An In atom (bonded to 6 O; 2.37 Å from the defect) at interstitial H (charge -1; as a hydroxyl; nearest metals In at 2.4 Å, In at 2.5 Å, In at 2.7 Å, In at 2.9 Å and Ga at 3.2 Å) in non-crystalline In–Ga–Zn oxide with [In]:[Ga]:[Zn] = 10:1:1 was studied in LAK on r²SCAN geometries (remark: such values missed their lab check, which had only other elements; a learned potential made the glass; it may ionize in a larger cell; metals trap two of the electrons, and in HSE06 such forms are almost never as stable as charge +1; includes a lasting rearrangement of the glass), where its ¹¹⁵In nuclear quadrupole coupling constant (C_Q) equals -116 MHz.
Cd<sub>Al</sub> in α-aluminium oxide (space group R-3c) (charge +1, spin 1, about C3 symmetry, nucleus: O with 3 Al at 1.88 to 2.01 Å and 1 Cd at 2.15 Å, with the most spin, mean of 3 alike) was studied in PBEsol on HSE06 geometries, where its Fermi contact hyperfine coupling a<sub>iso</sub> of ¹⁷O equals -10.2 MHz, its ¹⁷O anisotropic HFCC A<sub>aniso</sub> (A∥ = A<sub>iso</sub> + 2A_aniso) equals -19.1 MHz, its ¹⁷O NQCC equals -3.54 MHz and its atomic spin population (Voronoi partitioning) equals 0.234 electrons.
Within r²SCAN with half a core hole, an O atom (neighbours Zn at 1.91 Å (which has 4 O), In at 2.09 Å (5 O), In at 2.11 Å (5 O); 2.46 Å from the defect) at an O vacancy (charge 0; the missing O was bonded to 2 In and 1 Ga; nearest metals Ga at 1.5 Å, In at 1.7 Å, In at 2.5 Å, Ga at 2.8 Å and Zn at 3.1 Å) in non-crystalline In–Ga–Zn oxide with [In]:[Ga]:[Zn] = 2:3:1 (1 eV broadening, energy scale calibrated to ZnO's measured peak) (remark: not checked against measurements; a learned potential made the glass) is found to have a σ<sub>peak</sub> (O K-edge absorption, 1st of 5 peaks) of 1.19 Mb, an O K-edge absorption cross section at the 2nd of 5 peaks of 0.82 Mb, an O K-edge XANES intensity at the top of peak 3 of 5 (as a cross section) of 0.63 Mb, a maximum cross-section of the 4th of 5 peaks in the O K-edge absorption spectrum of 0.45 Mb and a maximum cross-section of the 5th of 5 peaks in the O K-edge absorption spectrum of 0.53 Mb.
Within HSE06 on r²SCAN geometries, a Ga atom (bonded to 5 O; 3.94 Å from the defect) at an O vacancy holding one H (charge -1; as H on metal; the missing O was bonded to 2 In and 2 Zn; nearest metals Zn at 1.9 Å, In at 2.2 Å, In at 2.3 Å, Zn at 2.3 Å and Zn at 3.0 Å) in amorphous In-Ga-Zn oxide (In:Ga:Zn = 3:1:1) (remark: such values missed their lab check; a learned potential made the glass; it may ionize in a larger cell; metals trap two of the electrons, and in HSE06 such forms are almost never as stable as charge +1) is found to have a ⁷¹Ga NMR quadrupolar coupling parameter C_Q of 14.3 MHz.
zirconium mononitride (space group Fm-3m) (in tension along [111], other stresses relaxed) was studied in DFT-r2SCAN (remark: not checked against measurements; approximate; only a few wavevectors were tested), where its ideal strength (true stress, limited by phonon instability) equals 58.8 GPa and its relative elongation ΔL/L<sub>0</sub> at the first loss of stability equals 19.0 %.
Within DFT-r2SCAN, an O atom (bonded to 2 Ga and 1 Zn; 2.73 Å from the defect) at an O vacancy (charge +2; the missing O was bonded to 2 Ga and 1 Zn; nearest metals Ga at 2.3 Å, Ga at 2.5 Å, Ga at 2.6 Å, Zn at 3.1 Å and Ga at 3.4 Å) in amorphous Ga-Zn oxide (Ga:Zn = 2:1) (remark: not checked against measurements; a learned potential made the glass; without the cell's charged background, about 0.2 eV higher per unit of positive charge; with the core hole its sign may differ) is found to have an initial-state ΔBE(O 1s) vs. the O mean in the defect-free film of 0.40 eV and an initial-state chemical shift of the O 1s XPS binding energy from the same atom's defect-free value of 0.13 eV.
An O atom (neighbours Ga at 1.89 Å (which has 4 O), Zn at 2.00 Å (4 O), Zn at 2.04 Å (3 O), Zn at 2.11 Å (5 O); 2.8 Å from the defect) at an O vacancy (charge +2; the missing O was bonded to 1 Ga and 3 Zn; nearest metals Zn at 2.1 Å, Zn at 2.3 Å, Zn at 2.5 Å, Ga at 3.1 Å and Zn at 3.3 Å) in non-crystalline Ga-Zn oxide of metal composition Ga:Zn = 1:2 was studied in r²SCAN ΔSCF (remark: not checked against measurements; a learned potential made the glass; includes a lasting rearrangement of the glass; without the cell's charged background, about 0.2 eV higher per unit of positive charge), where its oxygen 1s core-level binding energy minus its mean value in the film without defects equals 0.18 eV.
Within ωB97M-V//ωB97X-D3(BJ), gaseous Pt(MeCp)Me(NH2) (name: amido(methyl)(methylcyclopentadienyl)platinum) (remark: not checked against measurements) is found to have an ionization energy (adiabatic) of 6.30 eV.